First-principles data

TlCu6Pd25S14 (Cm, No. 8) was studied in r²SCAN, where its mass density equals 8.54 g/cm^3, its ΔE vs. competing phases equals 37 meV/atom, its cohesion energy equals 3.98 eV atom⁻¹ and its DOS at E_F equals 0.32 per eV per atom.